DFT results

the learned potential PET-MAD (at r2SCAN+rVV10's structures) run on Mg4W3Mo2N10H2 (P63/mmc) finished: energy of formation ΔEf from a machine-learned interatomic potential = -0.938 eV per atom, signed distance above the hull of other stoichiometries by a machine-learned interatomic potential = 0.0 meV atom⁻¹, P_MLIP (DFT cell) = 1.8 GPa